substitutional N on the O site in amorphous Ga-Zn-O (Ga:Zn = 2:1) (E_F at the CBM, chemical potentials referenced to ½N2 and ½O2) was studied in HISS (remark: a learned potential made the glass; not checked against measurements, and a related check on crystals missed), where its site-to-site standard deviation of the formation energy in charge state +1 equals 0.37 eV and its site-to-site standard deviation of the formation energy in charge state -1 equals 0.38 eV.

the F_O defect in a-In-Ga-Zn-O with a cation ratio of In:Ga:Zn = 2:3:1 (E_F at the CBM, chemical potentials referenced to ½F2 and ½O2) was studied in HSE06 (relaxed in HSE06) (remark: a learned potential made the glass; not checked against measurements), where its site-to-site standard deviation of the formation energy in charge state +1 equals 0.41 eV.

O vacancy in amorphous Ga–Zn–O with a cation ratio Ga:Zn of 5:1 (electron chemical potential at the CBM, ½O2 as the reservoir) was studied in HSE (remark: a learned potential made the glass; not checked against measurements), where its site-to-site standard deviation of the formation energy in charge state +2 equals 0.57 eV.

Within HISS, an H-occupied O vacancy in amorphous In-Sc oxide with In:Sc = 5:1 (E_F at the CBM, chemical potentials referenced to ½O2 and ½H2) (remark: a learned potential made the glass; not checked against measurements) is found to have a site-to-site standard deviation of the formation energy in charge state +1 of 0.27 eV.

Within HSE06 (relaxed in HSE06), an O vacancy holding one H in amorphous Sn-Zn oxide (Sn:Zn = 2:1) (Fermi level at the conduction band minimum, against ½O2 and ½H2) (remark: a learned potential made the glass; not checked against measurements; some of its traps are shallow in r2SCAN, and may ionise in a larger cell; at some sites another trap is over 1 eV lower) is found to have a site-to-site standard deviation of the formation energy in charge state -1 of 0.74 eV.

an O vacancy in amorphous In-Sn-Zn oxide (In:Sn:Zn = 1:1:1) (Fermi level at the conduction band minimum, against ½O2) was studied in HISS (remark: a learned potential made the glass; not checked against measurements; some of its traps are shallow in r2SCAN, and may ionise in a larger cell), where its site-to-site standard deviation of the formation energy in charge state 0 equals 0.44 eV.

Within DD-PBE0, interstitial H in amorphous In-Al-Zn-O with an In:Al:Zn atomic ratio of 3:1:2 (electron chemical potential at the CBM, ½H2 as the reservoir) (remark: a learned potential made the glass; not checked against measurements; some of its traps are shallow in r2SCAN, and may ionise in a larger cell) is found to have a site-to-site standard deviation of the formation energy in charge state -1 of 0.33 eV.

Within HISS, interstitial O in amorphous In-Ga-Zn oxide (In:Ga:Zn = 3:2:1) (Fermi level at the conduction band minimum, against ½O2) (remark: a learned potential made the glass; not checked against measurements, and a related check on crystals missed) is found to have a site-to-site standard deviation of the formation energy in charge state -2 of 0.28 eV.